{"formula": "clean Cu(111)", "case": "reaction Ru(dmbd)(CO)3 → Ru(dmbd)(CO)2* + CO* (Ru(dmbd)(CO)3 = tricarbonyl(2,3-dimethylbutadiene)ruthenium) at a full inhibitor layer of 3-hexyne (bound by hexyne → C6H9* + ½ H2; 2.7 per nm²), slab cell with a surface area of 1.48 nm²", "xc": "r2SCAN+rVV10", "transition-state Ru–C distance (reacting atoms) [Å]": 3.09, "transition-state C–Cu distance (reacting atoms) [Å]": 3.66}
{"formula": "reaction cyclo[C(CH3)(NCH3)N(CH3)Si]* → SiN(C(CH3)(NCH3))(CH3)* on Ru(10-11)", "xc": "harmonic transition-state theory on r2SCAN+rVV10//rev-vdW-DF2", "remark": "the same calculation in rev-vdW-DF2 missed its lab check on barriers; DFT didn't follow the whole path", "common logarithm of the rate constant of the back reaction in s⁻¹ at 300 °C": 4.7}
{"formula": "cubic TaC", "sg": "Fm-3m, cubic", "case": "vacancy-mediated migration of Cu, Ta-site substitutional–vacancy pair, vacancy also on the Ta site", "xc": "r²SCAN", "remark": "this method missed its lab check", "activation energy of diffusion at a fixed vacancy concentration [eV]": 4.19}
{"formula": "clean Pt(111)", "case": "reaction RuCpEt(CO)2 → Ru(C5H5)Et(CO)* + CO* (RuCpEt(CO)2 = dicarbonyl(cyclopentadienyl)(ethyl)ruthenium), in-plane cell area 1.07 nm², pressure of the gas 10 Pa", "xc": "transition-state theory on optB88-vdW//r2SCAN+rVV10", "remark": "r2SCAN+rVV10 missed its lab check on sticking probabilities; its electronic state is in doubt", "log10 of the site-normalised net rate (s⁻¹) at 150 °C, parallel reactions not considered": 4.2, "log10 of the site-normalised net rate (s⁻¹) at 250 °C, parallel reactions not considered": 4.0, "log10 of the site-normalised net rate (s⁻¹) at 350 °C, parallel reactions not considered": 3.7, "log10 of the site-normalised net rate (s⁻¹) at 450 °C, parallel reactions not considered": 2.8}
{"formula": "V_Sn in free-standing monolayer 1T-SnS2", "xc": "HSE", "remark": "the same atoms are lower as another defect; one charge is never the lowest in HSE06 (negative U); such values missed their lab check", "(+1/+2) thermodynamic transition level above the valence band edge [eV]": 0.73, "(+1/+2) thermodynamic transition level below the conduction band edge [eV]": 1.79, "(+2/+1) transition level referenced to vacuum [eV]": -6.71, "(0/+1) thermodynamic transition level above the valence band edge [eV]": 0.63, "(0/+1) thermodynamic transition level below the conduction band edge [eV]": 1.89, "(+1/0) transition level referenced to vacuum [eV]": -6.81}
{"formula": "gaseous PMe2(OEt)", "xc": "PBE0-D3(BJ)", "dipole moment [D]": 0.38, "HOMO eigenvalue [eV]": -6.40, "calculated HOMO-LUMO separation [eV]": 6.29, "ZPVE [kJ mol⁻¹]": 383.7, "standard entropy S° at 298 K [J/(mol K)]": 383, "harmonic frequency of the strongest IR band [cm^-1]": 1134}
{"formula": "zinc-blende SiGe", "sg": "F-43m", "case": "P on Si's site next to a vacancy of Si, an ordered alloy, charge 0, spin 1/2, about C1 symmetry, nucleus: Si with 4 Ge at 2.40 to 2.41 Å, 2.4 Å from the atom with the most spin", "xc": "DD-PBE0 on HSE06 geometries", "remark": "the ground state is unsure", "Voronoi spin population of the atom [electrons]": 0.044}
{"formula": "hydroxylated α-cristobalite SiO2(101) (single silanols, 4.9 OH/nm²)", "case": "N atom (in C8H20MoN3; bonded to C and Mo; accepting an H bond from O; one of 2 alike) of the adsorbed product of the step O-Mo(NtBu)2(NMe2)* + NH3 → O-Mo(NtBu)2(NH2)* + HNMe2 (earlier: Mo(NtBu)2(NMe2)2 binds at O-H and loses NMe2 as HNMe2), at a coverage of 0.61/nm²", "xc": "r2SCAN ΔSCF on r2SCAN+rVV10 geometries", "remark": "its lab check passed, but had no case like this; the product may have lower forms", "binding energy Eb of the nitrogen 1s level with respect to the vacuum level of the surface without adsorbates (calibrated to one measured line) [eV]": 402.95}
{"formula": "monoclinic InGaZnO4", "sg": "P2/m, monoclinic", "case": "W incorporated on the Ga sublattice (WGa), Ga and Zn ordered in rows, charge +3, atom: Ga with 4 O at 1.83 to 1.93 Å, 3.3 Å from the defect", "xc": "PBEsol ΔSCF on r2SCAN geometries", "remark": "such values missed their lab check, which had only other elements", "Ga 2p core-level shift relative to the perfect crystal [eV]": 1.22}
{"formula": "gas-phase dissociative ionization e⁻ + MoCpF2 → MoF2⁺ + Cp + 2 e⁻", "xc": "B2GP-PLYP-D3(BJ)//ωB97X-D3(BJ)", "remark": "not checked against measurements; a ground state's spin is unsure", "thermochemical reaction threshold ΔE(0 K) [eV]": 12.45}
{"formula": "reaction Co(CH3C(O)CHC(CH2)O)(acac)2* → Co(acac)2* + CH3C(O)CHC(CH2)O* on Si-terminated CoSi2(111)", "case": "acac: acetylacetonate", "xc": "RPBE//rev-vdW-DF2", "remark": "no saddle, as the path falls straight to the products; the top lies below the separated reactants or products", "energy barrier of the proposed pathway from the adsorbed reactant [eV]": -0.79}
{"formula": "H_i defect in amorphous In-Ga-Zn oxide, cation ratio In:Ga:Zn = 10:1:1", "case": "mean value over samples", "xc": "HSE", "remark": "a learned potential made the glass; not checked against measurements; the RPA puts such levels lower in energy; some of its traps are shallow in r2SCAN, and may ionise in a larger cell", "energy separation EC − ET for the +1/-1 transition between the lowest-energy sites of the two charge states [eV]": -1.11}
{"formula": "CHCHCHCHC(ads) → CHCHCHC(ads) + CH(ads) on Ir(111)", "xc": "optB88-vdW//rev-vdW-DF2", "remark": "not checked against measurements", "reaction energy with each species adsorbed separately [eV]": 0.01}
{"formula": "MoOF2 adsorbed on Mo(111)", "xc": "r2SCAN+rVV10//rev-vdW-DF2", "remark": "the same calculation in rev-vdW-DF2 missed its lab check", "adsorption energy (negative values indicate binding) [eV]": -6.42, "ΔE_form (ref. Mo(s), HF(g), H2O(g), H2(g)) [eV]": -5.09}
{"formula": "SiH3Cl_ads → SiH2Cl_ads + H_ads on silicon-terminated TaSi2(10-12)", "xc": "harmonic transition-state theory on RPBE//rev-vdW-DF2", "remark": "it probably has a faster way to split", "log10 of the rate constant of the forward reaction in s⁻¹ at 200 °C": 13.0, "log10 of the rate constant of the forward reaction in s⁻¹ at 300 °C": 13.1, "log10 of the rate constant of the forward reaction in s⁻¹ at 400 °C": 13.1, "lg(k_rev/s⁻¹) at 300 °C, site-normalised, unit coverages": 10.1, "log10 of the reaction probability per incident gas molecule at 300 °C": -2.2}
{"formula": "gaseous PtO⁺", "case": "quartet, cation of: platinum monoxide", "xc": "ωB97X-D3(BJ)", "zero point energy (ZPE) [eV]": 0.051, "harmonic frequency ωe [cm^-1]": 822}
{"formula": "P42/nmc-phase ZrO2 whose cation sites are 6.25% Zn and whose O sites are 3.12% vacant, the vacancies compensating the dopant", "case": "stress-free, Zr30Zn2O62 SQS supercell, one configuration", "xc": "DFT-LDA", "remark": "the same calculation in r2SCAN+rVV10 missed its lab check", "relative energy (polar Pca2_1 phase = 0) [meV per formula unit]": -32.1}
{"formula": "gaseous ZnEt(nBu)", "case": "name: butyl(ethyl)zinc", "xc": "B2GP-PLYP-D3(BJ)//ωB97X-D3(BJ)", "remark": "not checked against measurements", "adiabatic IP [eV]": 7.99}
{"formula": "the gas-phase reaction SiH3(OEt) → SiH2(OEt) + H", "xc": "ωB97M(2)//PBE0-D3(BJ)", "ΔH_diss(298 K) of the bond [kJ mol⁻¹]": 388.6}
{"formula": "orthorhombic ZrO2", "sg": "Pca21, orthorhombic", "case": "Si incorporated on the O sublattice (SiO), Wyckoff 4a site, coordinated by 3 Zr and 1 O, mean neighbour distance 2.23 Å", "xc": "HSE", "distance between Si and its nearest neighbor O in the +4 charge state [Å]": 1.68, "off-center displacement of Si (charge state +4) [Å]": 1.74, "distance between Si and its nearest neighbor O in the +2 charge state [Å]": 1.72, "off-center displacement of Si (charge state +2) [Å]": 1.16, "distance between Si and its nearest neighbor O in the 0 charge state [Å]": 1.78, "off-center displacement of Si (charge state 0) [Å]": 0.93}
{"formula": "gaseous Sc(OH)", "case": "name: hydroxoscandium", "xc": "PBE0-D3(BJ)//ωB97X-D3(BJ)", "remark": "not checked against measurements; not a one-electron transition, so may not be a spectrum's first strong band", "vertical IE [eV]": 6.08}
{"formula": "β-Si3N4(0001) with 6.0 NH2 and 6.0 NH per nm²", "case": "band of the twist of NH2 bonded to Hf and Si (one mode per cell) at the reacting site after the step N-H* + Hf(NMe2)4 → N-Hf(NMe2)3* + HNMe2, 1.5 nm² cell", "xc": "r2SCAN+rVV10", "remark": "such values missed their lab check in r2SCAN+rVV10; the product may have lower forms", "harmonic vibrational wavenumber ν̃ [cm^-1]": 943}
{"formula": "Rh", "case": "Cu at a substitutional site (CuRh)", "xc": "GGA-PBEsol", "remark": "this method missed its lab check", "one third of the trace of the isotropic elastic dipole tensor, Tr(P)/3 (positive if the defect expands the lattice) [eV]": -2.7}
{"formula": "gaseous SiH3OC(CF3)(CHC(CF3)(O))", "case": "partial pressure 10 Pa in 100 Pa of N2", "xc": "unimolecular rate theory on ωB97M-V//PBE0-D3(BJ)", "remark": "this method missed its lab check on main-group rates; faster routes may be missing", "common logarithm of the upper bound to the total one-step unimolecular thermal decomposition rate in s⁻¹ at 100 °C": -8.0, "common logarithm of the upper bound to the total one-step unimolecular thermal decomposition rate in s⁻¹ at 200 °C": -3.0, "common logarithm of the upper bound to the total one-step unimolecular thermal decomposition rate in s⁻¹ at 300 °C": 0.3, "common logarithm of the upper bound to the total one-step unimolecular thermal decomposition rate in s⁻¹ at 400 °C": 2.6, "temperature giving an upper bound of 0.01 s⁻¹ on the total first-order rate constant for one-step unimolecular decomposition [°C]": 225}